Computed values

We ran r2SCAN on GaZnCdAsS2 (P3m1) and found that its density is 4.74 g/cm³, its energy above competing phases is 44 meV/atom and its cohesive energy is 3.06 eV/atom.